First-principles data

r2SCAN run on Na2Er2B2TeO10 [P21/c] finished: first-neighbor distance r(B–O) = 1.35 Å, first-neighbor distance r(Te–O) = 1.90 Å, first-neighbor distance r(Er–O) = 2.17 Å, first-neighbor distance r(Na–O) = 2.32 Å